Calculated properties

[PET-OMat-S (machine-learned potential)] CdCuNaTe₂ (P-4m2, tetragonal): heat of formation = -0.32 eV per atom